DFT results

r²SCAN+D3(BJ) predicts that SSeTe2Zr2 (P3m1) has a unit-cell parameter a of 3.854 Å, a lattice constant c of 12.83 Å, a mass per unit volume of 5.519 g/cm3, an average nearest-neighbor distance of 2.717 Å, a shortest Te–X distance (X in the first shell) of 2.906 Å and a distance from tellurium to the furthest atom in its first coordination sphere of 2.916 Å. hybrid DFT (HSE06) predicts that NiSrF$_6$ (No. 166) ((11$\bar{2}$0) in-plane biaxial strain of -1.5%) has a calculated E$_g$ (direct) of 3.752 eV. DFT (r2SCAN) predicts that In$_3$PAs$_2$ (No. 119) (remark: without LO-TO splitting) has an ω$_{max}$(Γ) of 303 cm^-1. DFT-LDA predicts that MgCu4Sn (F-43m) has a volume per atom of 14 Å^3/atom.